Ag2Ba2TeSeF2 [P4mm, tetragonal] was studied in r2SCAN, where its effective mass of electrons equals 0.35 m_0.
Within r2SCAN, Cm2O3 [P-3m1, trigonal] is found to have an effective mass of electrons of 0.58 m_0.
Within r2SCAN+rVV10, strontium calcium lead bromide (SrCa2PbBr8) [P2/m, monoclinic] is found to have an effective mass of electrons of 1.10 m_0.
Within r2SCAN+rVV10, tetragonal Rb2TeI6 [P4/mnc, tetragonal] is found to have an effective mass of electrons of 0.51 m_0.
C36H12F4N4 [P-1, triclinic] was studied in r2SCAN+rVV10, where its effective mass of electrons equals 2.50 m_0.
Within r2SCAN+rVV10, potassium praseodymium neodymium sulfide (K3PrNd2S6) [C2/m, monoclinic] is found to have an effective mass of electrons of 0.56 m_0.
Within r2SCAN, strontium lanthanum oxide (Sr3La4O9) [Cc, monoclinic] is found to have an effective mass of electrons of 2.60 m_0.
Within r2SCAN, thallium barium plutonium oxide (TlBa2PuO6) [C2/m, monoclinic] is found to have an effective mass of electrons of 3.20 m_0.
Hf2O(AsO4)2 [C2/m] was studied in r2SCAN, where its effective mass of electrons equals 0.63 m_0.
Pb4Gd3BiO14 [R-3m] was studied in r2SCAN, where its effective mass of electrons equals 0.57 m_0.
Within r2SCAN+U, CaVSiO5 [C2/c] is found to have an effective mass of electrons of 2.00 m_0.
Within r2SCAN+U, MnLiHP2O7 [P-1, triclinic] is found to have an effective mass of electrons of 0.57 m_0.
Within r2SCAN+rVV10, mercury zinc fluoride (Hg2ZnF8) [P-1, triclinic] is found to have an effective mass of electrons of 2.40 m_0.
Within r2SCAN+U, sodium uranium iodide (NaUI6) [C2, monoclinic] is found to have an effective mass of electrons of 8.40 m_0.
Within r2SCAN+U, barium uranium niobium oxide (BaUNbO6) [P-31c, trigonal] is found to have an effective mass of electrons of 7.80 m_0.
Within r2SCAN+U, cobalt tin fluoride (CoSnF4) [C2, monoclinic] is found to have an effective mass of electrons of 1.70 m_0.